Simulation summary

We ran transition-state theory on ωB97M-V//r2SCAN+rVV10 on the etch step (*Si)SiCl3 → *SiCl + SiCl2(g) (SiCl2 leaving; once the site has reacted with 2 Cl2) on dimer-reconstructed Si(100)-(2×1) surface with each dimer atom capped by one Cl (1.18 nm² surface cell) (remark: r2SCAN+rVV10 missed its lab check on barriers; includes the strain of a crowded layer) and found that its log10 of the rate constant for crossing the barrier (in s⁻¹) at 25 °C is -2.7, its log10 of the rate constant for crossing the barrier (in s⁻¹) at 250 °C is 4.0 and its log10 of the rate constant for crossing the barrier (in s⁻¹) at 600 °C is 7.6.